Simulation summary

PBEsol gives Re substituting for Mo at the Σ9 (114)[1-10] symmetric tilt grain boundary in bcc Mo (1 Re/(0.21 nm² GB), tension ⊥ GB, T = 0 K, fixed lateral cell, 36-site bicrystal, min. width 4.5 Å, GB–GB distance 14 Å, ε vs. clean bicrystal length, tension > 0) (remark: not fully relaxed) a σ$_{nn}$(ε = 15%) of 22.0 GPa. RPBE gives the Σ3 (111)[1-10] symmetric tilt grain boundary in fcc Cu (uniaxial strain along the GB normal at 0 K with no lateral strain, 12-site bicrystal supercell, shortest dimension 2.5 Å, 12 Å between GBs, E$_{cut}$ = 450 eV, zero strain at the clean bicrystal length, positive in tension) (remark: not fully relaxed) a σ$_{nn}$(ε = 19.5%) of 12.9 GPa and a σ$_{nn}$(ε = 21%) of 11.2 GPa.